| Formula | Space group | System | Theory | Remark | Result |
|---|---|---|---|---|---|
| La8YSc7O24 | P-1, triclinic | (20-3) surface | DFT-r2SCAN | - | surface energy 1.22 J/m2 |
| AgCuAl2O4 | P-6m2, hexagonal | - | DFT-HSE06 | - | theoretical least direct gap 3.38 eV |
| Sillén-type BaBiO2Br | Cmcm, orthorhombic | (010) surface | DFT-r2SCAN | - | ionization potential 6.34 eV |
| MnFeAl4 | P4/mmm, tetragonal | (110) surface | DFT-r2SCAN | on (110), nearest to Fe | barrier to splitting gaseous H2 in r2SCAN 0.06 eV |